Computed values

crystal & system & functional & result \\
\hline
aqueous [Sn(H3SiO4)(H2O)4]⁺ & roughly square pyramidal, singlet, ligand bound by 1 O, protonated at O ×3; ligand, in any protonation state: silicate & ωB97M-V/SMD//B3LYP-D4 with no outer waters & HOMO energy -9.800 eV; LUMO energy (may be a diffuse state) 0.534 eV; continuum solvation energy -366.3 kJ/mol; dipole moment (about the center of mass) 13.26 D \\
[Cu(H2NSO3)(H2O)3] in water & roughly tetrahedral, singlet, ligand bound by 1 amide N; ligand, in any protonation state: sulfamate & ωB97M-V/SMD//B3LYP-D4 with no outer waters & HOMO energy -8.474 eV; LUMO energy (may be a diffuse state) 0.513 eV; continuum solvation energy -148.8 kJ/mol; dipole moment 14.45 D \\
[Ru(CH3O3S)(H2O)5]²⁺ complex in water & octahedral, doublet, ligand bound by 1 sulfuryl O; ligand, in any protonation state: methanesulfonate & ωB97M-V/SMD//B3LYP-D4 with no outer waters & HOMO energy -10.375 eV; LUMO energy (may be a diffuse state) -1.628 eV; continuum solvation energy -1067.7 kJ/mol; dipole moment (about the center of mass) 24.95 D \\
[AuCl(H2O)3]²⁺ complex in water & singlet with a square-planar ligand arrangement & ωB97M-V/SMD//B3LYP-D4 with no outer waters & HOMO energy -11.778 eV; LUMO energy (may be a diffuse state) -3.119 eV; continuum solvation energy -1056.5 kJ/mol; dipole moment (about the center of mass) 12.34 D \\
[Ta(C2H4O2)(OH)3(H2O)] in water & distorted octahedral, singlet, ligand bound by 2 alcohol O; ligand, in any protonation state: ethylene glycol & ωB97M-V/SMD//B3LYP-D4 with no outer waters & HOMO energy -9.810 eV; LUMO energy (may be a diffuse state) 0.753 eV; continuum solvation energy -118.4 kJ/mol; dipole moment 7.45 D \\
aqueous C6H8O7 & singlet, protonated at alcohol O and carboxyl O ×3; ligand, in any protonation state: citrate & ωB97M-V/SMD//B3LYP-D4 with no outer waters & HOMO energy -10.718 eV; LUMO energy (may be a diffuse state) 0.805 eV; continuum solvation energy -93.7 kJ/mol; dipole moment 6.27 D \\
aqueous-phase [Si(C3H2O4)(OH)3]− & trigonal bipyramidal, singlet, ligand bound by 2 carboxyl O; ligand, in any protonation state: malonate & ωB97M-V/SMD//B3LYP-D4 with no outer waters & HOMO energy -10.212 eV; LUMO energy (may be a diffuse state) 0.779 eV; continuum solvation energy -255.8 kJ/mol; dipole moment (about the center of mass) 4.20 D \\
aqueous [Hf(C10H12N2O8)(H2O)2] & dodecahedral, singlet, ligand bound by 2 amine N and 4 carboxyl O; ligand, in any protonation state: ethylenediaminetetraacetate & ωB97M-V/SMD//B3LYP-D4 with no outer waters & HOMO energy -10.386 eV; LUMO energy (may be a diffuse state) 0.604 eV; continuum solvation energy -233.0 kJ/mol; dipole moment 2.62 D \\